## antipolar orthorhombic (Pbca) HfO2 doped with 18.8 cat.% Eu, charge-compensated by oxygen vacancies on 4.69% of the O sites, cell and ions relaxed to zero stress, single Hf26Eu6O61 SQS cell
r²SCAN+rVV10 results
remark: a more distorted form of the stress-free antipolar phase is lower
mean Bader net atomic charge on europium: 2.21 e
mean Bader net atomic charge on hafnium: 2.72 e
mean Bader net atomic charge on oxygen: -1.38 e